Calculated properties

1. ordered InP0.5As0.5 (R3m): DFT-PBEsol (remark: without LO-TO splitting) highest optical phonon frequency at Γ 304 cm⁻¹
2. Ge2HfO8Zr (P-4m2): SevenNet-l3i5 (machine-learned potential) (remark: without LO-TO splitting) highest optical phonon frequency at Γ 718 cm⁻¹
3. NbO6Pb2Sn (Pmm2): SevenNet-0 (machine-learned potential) (remark: without LO-TO splitting) highest optical phonon frequency at Γ 762 cm⁻¹
4. ordered ZnSe0.5Te0.5 (P3m1): PBE+D3 (remark: without LO-TO splitting) highest optical phonon frequency at Γ 213 cm⁻¹